r²SCAN+rVV10 predicts that Ag(100) [Fm-3m] on top of NbN(10-10) [P-6m2] has a work of separation (WoS) of 1.86 J/m², a shortest interatomic distance across the interface of 2.26 angstrom and a Φ(Ag) − Φ(NbN) of -1.36 eV.

r²SCAN+rVV10 gives I41md NbP(103) on P63/mcm Zr5Al3C(10-11) a work of separation (WoS) of 3.14 J/m², a shortest interatomic distance across the interface of 1.84 angstrom and a Φ(NbP) − Φ(Zr5Al3C) of 1.58 eV.

r²SCAN+rVV10 predicts that Pd3S(110) [Cmcm] on top of YScO3(100) [Pnma] (remark: this method failed a lab check: work of separation) has a work of separation (WoS) of 1.34 J/m².

r²SCAN+rVV10 predicts that BaS3(100) [P-42_1m] on top of ZnF2(110) [P4_2/mnm] has a work of separation (WoS) of 1.09 J/m², a shortest interatomic distance across the interface of 2.36 angstrom and a potential step due to the interface dipole of -0.93 eV.